Simulation summary

crystal	space group	system	functional	remark	result
TiGe3O8	P2/m	neutral germanium vacancy (site 2 of 2), cell size N_atoms = 48	r2SCAN+rVV10	-	total spin magnetic moment of the cell 4 μB; largest on-site spin moment 0.676 μB
AuSn2Sb	R3m	neutral gold vacancy, cell size N_atoms = 28	HSE06	-	N(E) within ~0.4 eV of EF 0.424 states/eV per atom
scheelite-type RbO4I	-	(001) surface plane, 9.7 Å thick film	HSE06	-	γ_surf 0.13 J m⁻²
Hf3MoC2Si2	P3m1	neutral molybdenum-on-hafnium antisite defect (site 3 of 3), 32-atom host supercell, chemical potentials taken from the elemental phases	PET-MAD-S 1.6 (machine-learned potential)	-	E_f 1.13 eV
Sc2ZnAl2	P4/mbm	-	PBEsol	-	wavenumber of the lowest-lying optical phonon at the Brillouin zone centre (negative if imaginary) 30.56 cm⁻¹
LaZnNiGe2	I-4m2	(100) surface plane, 6.2 Å thick film	r2SCAN	-	mean NN distance 2.557 Å; extent of the slab's atomic coordinates along the surface normal 4.837 Å; shortest nearest-neighbor distance 2.340 Å
SrY3In4	P4/mmm	-	PBEsol	-	N(E) within ~0.4 eV of EF 0.604 states/eV per atom
gray arsenic	-	two-dimensional crystal, N = 2 layers	GAM	-	ionization potential (IP) 4.94 eV
Ba2Mn2As2O	C2/m	-	r2SCAN	-	largest on-site spin moment 3.821 μB
antifluorite magnesium germanide	Fm-3m	molybdenum dopant on a magnesium site, on 1 of 32 sublattice sites	HSE06	doubtful: it includes the strain energy of another functional's geometry	substitution energy 2.63 eV
Hf2Ta5MoC6	P1	-	r2SCAN	-	N(E) within ~0.4 eV of EF 0.263 states/eV per atom
MgCd2Zn4O7	Cm	neutral Zn-on-Cd antisite (site 1 of 2), 42-atom cell, from the pure elements	HSE06	doubtful: it includes the strain energy of another functional's geometry	E_f -0.94 eV
MnHg3Se4	P-43m	-	LDA	-	N(E) within ~0.4 eV of EF 0.080 states/eV per atom; spin polarization around the Fermi energy 72.21 %; largest on-site spin moment 4.355 μB
AgIn2AsTe2	I-4m2	-	r2SCAN	-	ρ 5.759 g/cm3; mean NN distance 2.722 Å; mean nearest-neighbour (NN) distance of silver for a coordination number of 4 2.774 Å
LaPdGaN	P4/nmm	neutral palladium vacancy, cell size N_atoms = 32	HSE12	-	N(E) within ~0.4 eV of EF 0.262 states/eV per atom
ZrAg4	I4/m	(110) surface, 13.9 Å film	r2SCAN	-	γ_surf 1.28 J m⁻²